Calculated properties

We ran DFT-HSE06 on In5AlAs6 [Pmm2] and found that its computed minimum vertical band gap is 0.701 eV.